We ran r²SCAN+rVV10 on the (10-11) surface of Rh3SbTe2 in P63/mmc and found that its surface energy is 1.0 J/m².
We ran r2SCAN on the (211) face of La12Cu11Sb16 in P-4 and found that its surface energy is 1.0 J/m².
When the (021) face of CaPt3O6 in Cmmm is calculated with r2SCAN, the surface energy is 1.2 J/m².
We ran r²SCAN+rVV10 on the (001) face of Nb2Pt6B in I4/mcm and found that its surface energy is 1.4 J/m².
We ran r²SCAN+rVV10 on the (01-18) face of EuHg7Zn8Se8S8 in R3m and found that its surface energy is 0.5 J/m².
When the (30-31) face of SrCo2Al9 in P6/mmm (no spin) is calculated with r2SCAN, the surface energy is 1.5 J/m².
When the (111) face of Ag3VTe4 in P-43m is calculated with r²SCAN+rVV10 (remark: may be polar), the surface energy is 0.5 J/m².
When the (021) face of Sc6Ta2C7 in C2/m is calculated with r2SCAN, the surface energy is 1.8 J/m².
We ran r2SCAN on the (102) surface of LiPN2 in I-42d and found that its surface energy is 2.5 J/m².
We ran r²SCAN+rVV10 on the (01-18) surface of NaLiBi2Te2Se2 in R-3m and found that its surface energy is 0.4 J/m².
We ran r²SCAN+rVV10 on the (010) face of BeZr4Ta2Br12 in P-1 and found that its surface energy is 0.2 J/m².
We ran r²SCAN+rVV10 on the (100) face of NiSi3 in P21/m (no spin) and found that its surface energy is 1.2 J/m².
We ran r2SCAN on the (012) surface of FeCo2Si3 in P212121 and found that its surface energy is 2.1 J/m².
We ran r2SCAN on the (001) face of Fe3Al4 in C2/m and found that its surface energy is 2.0 J/m².
We ran r2SCAN on the (001) face of NaBC7 in P1 and found that its surface energy is 0.3 J/m².
When the (111) face of NbGaGe in Fdd2 is calculated with r2SCAN, the surface energy is 1.6 J/m².